First-principles data

YPt6Sb (P4/mmm) was studied in DFT-r2SCAN, where its density of states within about 0.2 eV of the Fermi level equals 0.373 states/eV per atom.